First-principles data

At the HSE level, a (10-10) film of LiYCu2P2 (about 14 Å thick) shows a vacuum work function of 4.68 eV.

According to vdW-DF3-opt2, a slab cut parallel to the (001) plane of CaNiIn2 (slab thickness of about 8 Å) has a vacuum work function of 4.07 eV.